GGA-PBEsol run on Co2 S2 Se1 Sn1 [C2/m, No. 12] finished: formation energy = -0.42 eV atom⁻¹
GGA-PBEsol run on Fe1 Ni1 Pt2 [I4/mmm, No. 139] finished: formation energy = -0.19 eV atom⁻¹
AM05 run on V1 W3 [Immm, No. 71] (remark: doubtful: it includes the strain energy of another functional's geometry) finished: formation energy = -0.08 eV atom⁻¹
GGA-PBEsol run on F6 Mo1 Pb1 [P312, No. 149] finished: formation energy = -2.43 eV atom⁻¹